formula  space group  theory  calculated lowest direct band-gap energy E$_{dir}$ [eV]
Zn$_2$CdMg$_3$O$_6$  P3m1  GGA-PBEsol  1.600